First-principles data

Q: What does r2SCAN+rVV10 give for Sr₂Sc₂Bi₂As in I4/mmm?
A: The Sc 3d orbital occupancy per atom is 1.8, the barycentre of the filled part of the Sc 3d band referenced to the Fermi energy is -2.71 eV, the Bi 6s orbital occupancy per atom is 1.8, the barycentre of the filled part of the Bi 6s band referenced to the Fermi energy is -11.31 eV, the Bi 6p orbital occupancy per atom is 4.5 and the barycentre of the filled part of the Bi 6p band referenced to the Fermi energy is -2.80 eV.

Task: estimate the r2SCAN+rVV10 result for FeTaSe₃ in P2₁/m.
Answer: Fe 3d orbital occupancy per atom 6.6, barycentre of the filled part of the Fe 3d band referenced to the Fermi energy -2.90 eV, Ta 5d orbital occupancy per atom 3.8, Se 4p orbital occupancy per atom 4.4 and barycentre of the filled part of the Se 4p band referenced to the Fermi energy -3.36 eV

Q: What does r²SCAN give for RbLu(SeO₃)₂ in P6₃mc?
A: The Se 4p orbital occupancy per atom is 2.1, the occupied Se 4p band center relative to the valence band maximum is -4.68 eV, the O 2p orbital occupancy per atom is 4.9 and the occupied O 2p band center relative to the valence band maximum is -2.43 eV.

Task: estimate the r²SCAN result for Nb₆MoSn in Pm3̄.
Answer: Nb 4d orbital occupancy per atom 4.3, barycentre of the filled part of the Nb 4d band referenced to the Fermi energy -1.96 eV, Mo 4d orbital occupancy per atom 5.2, barycentre of the filled part of the Mo 4d band referenced to the Fermi energy -1.98 eV, Sn 5s orbital occupancy per atom 1.2 and barycentre of the filled part of the Sn 5s band referenced to the Fermi energy -8.62 eV

Task: estimate the r²SCAN result for Ca2Pd4Sn3Bi in P-4m2.
Answer: Pd 4d orbital occupancy per atom 9.4, barycentre of the filled part of the Pd 4d band referenced to the Fermi energy -3.29 eV, Sn 5s orbital occupancy per atom 1.5, barycentre of the filled part of the Sn 5s band referenced to the Fermi energy -7.58 eV, Sn 5p orbital occupancy per atom 3.0 and barycentre of the filled part of the Sn 5p band referenced to the Fermi energy -2.87 eV

Task: estimate the r²SCAN result for Y2Ni9Ga in Cmmm.
Answer: Y 4d orbital occupancy per atom 2.2, barycentre of the filled part of the Y 4d band referenced to the Fermi energy -2.77 eV, Ni 3d orbital occupancy per atom 8.9, barycentre of the filled part of the Ni 3d band referenced to the Fermi energy -1.89 eV, Ga 4s orbital occupancy per atom 1.3 and barycentre of the filled part of the Ga 4s band referenced to the Fermi energy -7.51 eV

Task: estimate the r2SCAN+rVV10 result for GaBi in P4/nmm.
Answer: Ga 4s orbital occupancy per atom 1.3, barycentre of the filled part of the Ga 4s band referenced to the Fermi energy -5.80 eV, Ga 4p orbital occupancy per atom 1.8, Bi 6s orbital occupancy per atom 1.8, barycentre of the filled part of the Bi 6s band referenced to the Fermi energy -10.53 eV and Bi 6p orbital occupancy per atom 3.1

Q: What does r²SCAN give for Gd₃Bi₅O₁₂ in I4̄3m?
A: The Gd 5d orbital occupancy per atom is 1.1, the occupied Gd 5d band center relative to the valence band maximum is -2.56 eV, the Gd 4f orbital occupancy per atom is 7.1, the occupied Gd 4f band center relative to the valence band maximum is -2.32 eV, the Bi 6s orbital occupancy per atom is 1.6 and the occupied Bi 6s band center relative to the valence band maximum is -8.07 eV.

Task: estimate the r²SCAN result for Zr₃RhGa₅ in P6̄2m.
Answer: Ga 4p orbital occupancy per atom 2.3 and barycentre of the filled part of the Ga 4p band referenced to the Fermi energy -3.69 eV

Q: What does r2SCAN+U give for Na₇U₅Si₄O₂₄ in P1̄?
A: The O 2p orbital occupancy per atom is 4.8 and the occupied O 2p band center relative to the valence band maximum is -4.10 eV.

Q: What does r²SCAN give for Sr₂CaSiO in P4/mmm?
A: The Si 3p orbital occupancy per atom is 4.4, the barycentre of the filled part of the Si 3p band referenced to the Fermi energy is -1.54 eV, the O 2p orbital occupancy per atom is 5.4 and the barycentre of the filled part of the O 2p band referenced to the Fermi energy is -4.94 eV.

Task: estimate the r²SCAN result for BaIn2Sn4 in Cmmm.
Answer: Sn 5s orbital occupancy per atom 1.5, barycentre of the filled part of the Sn 5s band referenced to the Fermi energy -6.91 eV, Sn 5p orbital occupancy per atom 2.6 and barycentre of the filled part of the Sn 5p band referenced to the Fermi energy -2.80 eV

Q: What does r²SCAN give for MoPt₁₂Zn₃ in P4/mmm?
A: The Mo 4d orbital occupancy per atom is 5.1, the barycentre of the filled part of the Mo 4d band referenced to the Fermi energy is -3.59 eV, the Pt 5d orbital occupancy per atom is 9.0, the barycentre of the filled part of the Pt 5d band referenced to the Fermi energy is -3.53 eV, the Zn 3d orbital occupancy per atom is 10 and the barycentre of the filled part of the Zn 3d band referenced to the Fermi energy is -7.10 eV.

Q: What does r2SCAN+rVV10 give for CuInTeS in I2₁2₁2₁?
A: The Cu 3d orbital occupancy per atom is 9.8, the occupied Cu 3d band center relative to the valence band maximum is -2.07 eV, the In 5s orbital occupancy per atom is 1.1, the occupied In 5s band center relative to the valence band maximum is -6.65 eV, the In 5p orbital occupancy per atom is 1.6 and the Te 5s orbital occupancy per atom is 1.7.

Q: What does r2SCAN+rVV10 give for C3H7BaN3O3S3 in P21/c?
A: The N 2p orbital occupancy per atom is 3.6, the occupied N 2p band center relative to the valence band maximum is -4.90 eV, the H 1s orbital occupancy per atom is 0.4, the occupied H 1s band center relative to the valence band maximum is -7.74 eV, the S 3p orbital occupancy per atom is 4.4 and the occupied S 3p band center relative to the valence band maximum is -1.51 eV.

Task: estimate the r²SCAN result for TbNiIn in P6̄2m.
Answer: Tb 5d orbital occupancy per atom 2.2, barycentre of the filled part of the Tb 5d band referenced to the Fermi energy -2.10 eV, Ni 3d orbital occupancy per atom 8.9, barycentre of the filled part of the Ni 3d band referenced to the Fermi energy -1.62 eV, In 5s orbital occupancy per atom 1.1 and barycentre of the filled part of the In 5s band referenced to the Fermi energy -5.88 eV

Q: What does r²SCAN give for Zr4Nb2C3S3 in C2/c?
A: The S 3p orbital occupancy per atom is 4.6 and the barycentre of the filled part of the S 3p band referenced to the Fermi energy is -5.34 eV.

Q: What does r²SCAN give for Ca₃Au₃Zn₂ in Cmcm?
A: The Au 5d orbital occupancy per atom is 9.8, the barycentre of the filled part of the Au 5d band referenced to the Fermi energy is -4.83 eV, the Zn 3d orbital occupancy per atom is 10 and the barycentre of the filled part of the Zn 3d band referenced to the Fermi energy is -7.53 eV.

Task: estimate the r²SCAN result for MgGaAl₂ in P4/mmm.
Answer: Ga 4s orbital occupancy per atom 1.3, barycentre of the filled part of the Ga 4s band referenced to the Fermi energy -6.16 eV, Ga 4p orbital occupancy per atom 2.5, barycentre of the filled part of the Ga 4p band referenced to the Fermi energy -3.76 eV, Al 3p orbital occupancy per atom 2.3 and barycentre of the filled part of the Al 3p band referenced to the Fermi energy -4.08 eV

Task: estimate the r2SCAN+U+rVV10 result for NaMnI₄ in C2/m.
Answer: Mn 3d orbital occupancy per atom 5.3, barycentre of the filled part of the Mn 3d band referenced to the Fermi energy -4.18 eV, I 5p orbital occupancy per atom 5.4 and barycentre of the filled part of the I 5p band referenced to the Fermi energy -1.67 eV

Task: estimate the r2SCAN+rVV10 result for La₃CoBi in Pnma.
Answer: Bi 6s orbital occupancy per atom 1.6, barycentre of the filled part of the Bi 6s band referenced to the Fermi energy -10.73 eV, Bi 6p orbital occupancy per atom 3.7 and barycentre of the filled part of the Bi 6p band referenced to the Fermi energy -2.30 eV

Q: What does r²SCAN give for Sc₄BBi₂ in I4/mmm?
A: The Bi 6p orbital occupancy per atom is 4.0 and the barycentre of the filled part of the Bi 6p band referenced to the Fermi energy is -3.18 eV.

Task: estimate the r²SCAN result for Y₄HfN₅ in I4.
Answer: Y 4d orbital occupancy per atom 1.5, barycentre of the filled part of the Y 4d band referenced to the Fermi energy -3.78 eV, Hf 5d orbital occupancy per atom 2.1, barycentre of the filled part of the Hf 5d band referenced to the Fermi energy -4.15 eV, N 2p orbital occupancy per atom 4.2 and barycentre of the filled part of the N 2p band referenced to the Fermi energy -3.81 eV

Q: What does r2SCAN+rVV10 give for Ca₂P in Fm3̄m?
A: The P 3p orbital occupancy per atom is 4.9 and the barycentre of the filled part of the P 3p band referenced to the Fermi energy is -3.31 eV.